Within DFT (PBE), NbGa3 (I4/mmm) is found to have a B_0 of 123 GPa.